DFT results

Q: What does LDA give for HfCoCuAl [Pmm2]?
A: The DOS within ~0.2 eV of EF is 0.691 states/eV per atom and the mean carrier speed at the Fermi energy is 3.671 10⁵ m/s.

Q: What does r2SCAN+rVV10 give for La₂PtGeO₆ [R3̄]?
A: The DOS within ~0.2 eV of EF is 0.441 states/eV per atom.

Q: What does LDA give for Ba₂AgAuSb₂ [P6̄m2] (on the lattice of Ba2AgAuBi2) (remark: doubtful)?
A: The DOS within ~0.2 eV of EF is 0.033 states/eV per atom.

Q: What does r2SCAN give for TiNiSi4 [R-3m]?
A: The DOS within ~0.2 eV of EF is 0.334 states/eV per atom.

Task: estimate the PBE result for TiPtNi2Si4 [Pm] (at 10 GPa).
Answer: DOS within ~0.2 eV of EF 0.527 states/eV per atom

Q: What does rev-vdW-DF2 give for Fe₃CoTe₄ [P4̄m2] (+1.5% biaxial strain in the (001) plane)?
A: The DOS within ~0.2 eV of EF is 0.793 states/eV per atom, the spin polarization ratio near the Fermi energy is 8.46 %, the maximum local spin moment is 2.017 Bohr magnetons, the strain energy is 2.967 meV atom⁻¹ and the average in-plane stress (tensile positive) is 1.560 GPa.

Task: estimate the r2SCAN result for PtCo₂NiSi₄ [Pm].
Answer: DOS within ~0.2 eV of EF 0.215 states/eV per atom

Q: What does PBEsol give for Cs₂CuF₆ [Fm3̄m]?
A: The DOS within ~0.2 eV of EF is 0.595 states/eV per atom, the spin polarization ratio near the Fermi energy is 99.94 % and the maximum local spin moment is 0.464 Bohr magnetons.

Task: estimate the LDA result for TiCo₂ [Fd3̄m] (on the lattice of ZrCo2).
Answer: DOS within ~0.2 eV of EF 1.539 states/eV per atom and maximum local spin moment 0.000 Bohr magnetons

Task: estimate the PW91 result for murashkoite (iron(III) phosphide) (remark: doubtful).
Answer: DOS within ~0.2 eV of EF 0.230 states/eV per atom

Task: estimate the LDA result for AlB₄N₄P [R3m] (+1.5% biaxial strain in the (0001) plane).
Answer: DOS within ~0.2 eV of EF 0.029 states/eV per atom

Task: estimate the rev-vdW-DF2 result for CTe₃O [Cm].
Answer: DOS within ~0.2 eV of EF 0.313 states/eV per atom

Task: estimate the AM05 result for MoSnN₂ [R3̄m] (at 7.5 GPa).
Answer: DOS within ~0.2 eV of EF 0.576 states/eV per atom and mean carrier speed at the Fermi energy 4.112 10⁵ m/s

Q: What does PBE+D3(BJ) give for Zn₅Ge [R32]?
A: The DOS within ~0.2 eV of EF is 0.222 states/eV per atom.

Task: estimate the PBE result for ScAuZn [P6₃/mmc].
Answer: DOS within ~0.2 eV of EF 0.547 states/eV per atom

Task: estimate the r2SCAN result for silver gallate [P3m1] (remark: doubtful).
Answer: DOS within ~0.2 eV of EF 0.140 states/eV per atom

Task: estimate the r2SCAN result for Sr₂TiTaO₆ [P4/mmm] (+2.25% shear strain between [110] and [001]).
Answer: DOS within ~0.2 eV of EF 0.212 states/eV per atom, strain energy 1.794 meV atom⁻¹ and shear stress component 2.048 GPa

Task: estimate the PBE result for ZrWMo₂N₄ [P3̄m1].
Answer: DOS within ~0.2 eV of EF 0.377 states/eV per atom

Q: What does PBE+D4 give for Ag6GaSb [Pmm2]?
A: The DOS within ~0.2 eV of EF is 0.287 states/eV per atom.

Q: What does PBE give for RbGaCuN₂ [P4̄m2] (+3% uniaxial strain along [001])?
A: The DOS within ~0.2 eV of EF is 0.808 states/eV per atom, the strain energy is 3.891 meV atom⁻¹ and the uniaxial stress σ (positive in tension) is 1.923 GPa.

Task: estimate the r2SCAN result for InNa₃O₂ [Pmmm].
Answer: DOS within ~0.2 eV of EF 0.207 states/eV per atom

Task: estimate the SCAN result for MoReTe₄ [P6̄m2] (at 8 GPa).
Answer: DOS within ~0.2 eV of EF 0.507 states/eV per atom

Q: What does PBEsol give for Pb₂SbVO₆ [Pmm2] (+1% uniaxial strain along [010])?
A: The DOS within ~0.2 eV of EF is 0.305 states/eV per atom, the spin polarization ratio near the Fermi energy is 81.40 %, the maximum local spin moment is 1.139 Bohr magnetons, the strain energy is 0.642 meV atom⁻¹ and the uniaxial stress σ (positive in tension) is 1.659 GPa.

Q: What does r2SCAN give for NbSi2C3 [I-4m2] (-3% uniaxial strain along [001])?
A: The DOS within ~0.2 eV of EF is 0.409 states/eV per atom, the strain energy is 6.938 meV atom⁻¹ and the uniaxial stress σ (positive in tension) is -5.912 GPa.

Q: What does vdW-DF2 give for Fe₂MnPd₃Ni₂ [Amm2] (remark: not the ground state)?
A: The DOS within ~0.2 eV of EF is 1.007 states/eV per atom, the spin polarization ratio near the Fermi energy is -71.99 % and the maximum local spin moment is 3.825 Bohr magnetons.

Q: What does PBE give for Hf₂Ta [P3̄m1] (at 1 GPa)?
A: The DOS within ~0.2 eV of EF is 1.339 states/eV per atom.

Task: estimate the TPSS result for L12 Ni₃Pt [Pm3̄m].
Answer: DOS within ~0.2 eV of EF 1.464 states/eV per atom, spin polarization ratio near the Fermi energy -69.90 % and maximum local spin moment 0.739 Bohr magnetons

Q: What does PBE give for HfZr₂Nb₂N₅ [R3m] (+1% uniaxial strain along [0001], other dimensions held)?
A: The DOS within ~0.2 eV of EF is 0.363 states/eV per atom, the strain energy is 1.454 meV atom⁻¹ and the uniaxial stress σ (positive in tension) is 4.123 GPa.

Q: What does PBE give for Nb₂Ru₃Ag [R3̄m] (on the lattice of Nb2Co3Ag)?
A: The DOS within ~0.2 eV of EF is 1.534 states/eV per atom.

Task: estimate the optB88-vdW result for NbMo₃C₂N₂ [Pm].
Answer: DOS within ~0.2 eV of EF 0.262 states/eV per atom

Q: What does r2SCAN+D3(BJ)-ATM give for IrWO₅ [Amm2] (+2% uniaxial strain along [010])?
A: The DOS within ~0.2 eV of EF is 0.230 states/eV per atom.

Task: estimate the PBEsol result for a sheet of PdTaVS₆.
Answer: DOS within ~0.2 eV of EF 0.563 states/eV per atom, spin polarization ratio near the Fermi energy 62.43 % and maximum local spin moment 1.338 Bohr magnetons